CuHf3Se6 (space group P-31m) by DFT-r2SCAN => E_form -1.31 eV/atom
λ-Ta2O5 (space group Pbam) by DFT-r2SCAN => E_form -3.07 eV/atom; vs expt.: Ta2O5 (β, orthorhombic): formation enthalpy = -2047.3 kJ/mol
Ag2O3 (space group Fdd2), no spin by DFT-HSE06 => E_form 0.28 eV/atom; vs expt.: Ag2O3 (Fdd2): formation enthalpy = 33.9 kJ/mol (298 K)
La2AlRhO6 (space group P21/c) by r2SCAN+rVV10 => E_form -3.06 eV/atom
Ti4C3N (space group Pm-3m) by DFT (LDA) => E_form -1.27 eV/atom
La2Ni12Zn5 (space group R32) by DFT-r2SCAN => E_form -0.24 eV/atom
CaRuRhP2 (space group P4/nmm) by DFT-r2SCAN => E_form -1.03 eV/atom
NaTaS3 (space group C2/m) by DFT-r2SCAN => E_form -1.16 eV/atom
Mn2Co5Sb (space group I41/amd) by DFT-r2SCAN => E_form -0.10 eV/atom
Rb2CrBr4 (space group Cmce) by r2SCAN+rVV10 => E_form -1.59 eV/atom
CaRh4P2 (space group Cmmm) by r2SCAN+rVV10 => E_form -0.82 eV/atom
TiPN3 (space group C2/c) by r2SCAN+rVV10 => E_form -1.09 eV/atom